According to r²SCAN, La6IrPt3 (#14) has an enthalpy of formation of -1.0 eV/atom.
According to r2SCAN+rVV10, Rb2MgZr2Te6 (#12) has an enthalpy of formation of -1.1 eV/atom.
At the r²SCAN level, Cs2TlRuOF5 (#107) shows an enthalpy of formation of -2.3 eV/atom.
According to r²SCAN, SrMgPt2Zn (I-4m2) has an enthalpy of formation of -0.8 eV/atom.